Simulation summary

* Zn at the Σ9 (221)[1-10] symmetric tilt grain boundary in bcc Mo, one solute atom per 0.89 nm²: DFT-PBEsol (remark: the same calculation in r2SCAN missed its lab check) E_seg,min (from a bulk Mo substitutional site, negative if bound) -0.87 eV